Simulation summary

| crystal | space group | theory | difference between the direct and fundamental band gaps (HSE06+SOC) [eV] | spin–orbit lowering of the HSE06 gap Eg [eV] |
|---|---|---|---|---|
| Al2BeC2 | P-3m1, No. 164 | HSE06 with spin-orbit coupling | 0.99 | 0.00 |
| ordered Hg0.25Zn0.75Se0.75S0.25 | Cm, No. 8 | HSE06 with spin-orbit coupling | 0.00 | 0.09 |
| RbSbTe2 | R-3m, No. 166 | HSE06 with spin-orbit coupling | 0.42 | 0.19 |
| Cu2GeMgTe4 | I-42m, No. 121 | HSE06 with spin-orbit coupling | 0.05 | 0.21 |